Simulation summary

formula  space group  case  method  theoretical electronic band gap [eV]  expt.
CsCl-type AuLu  -  -  DFT-LDA  0.00  band gap 0 eV (CsCl type, a metal, no gap)
half-Heusler HfPtGe  F-43m  +2% biaxial strain in the (110) plane  GW (G0W0@PBE)  1.18  -
Cd2SeTe  No. 115  -  HSE06@PBE  1.23  -
w-aluminum nitride  -  +1.5% uniaxial strain along [1-100]  GGA-PBEsol  4.00  unstrained AlN (2H, P63mc): band gap 6.2 eV (direct)
rutile tin dioxide  -  +1.5% biaxial strain in the (001) plane  GW (G0W0@PBE)  2.07  unstrained SnO2 (rutile, P42/mnm): band gap 3.7 eV (0 K)
AsB2Sb  No. 115  at 8 GPa  PBE0  2.04  -
alpha-germanium telluride  -  -  HSE06@PBE  0.63  optical gap 0.5 eV
3C-SiC  F-43m  -2.4% biaxial strain in the (001) plane  HSE06@PBE  2.02  unstrained SiC (β (cubic, 3C), F-43m): band gap 2.3 eV
AlCu3  No. 223  -  r2SCAN meta-GGA  0.00  -
germanium dioxide (GeO2)  No. 136  on the lattice of RuO2  GGA-PBE  0.00  unstrained GeO2 (rutile, P42/mnm): band gap 4.68 eV
L11 PtCu  R-3m  at 20 GPa  r2SCAN meta-GGA  0.00  -
cubic perovskite RbZnF3  Pm-3m  -  HSE06@PBE  6.29  -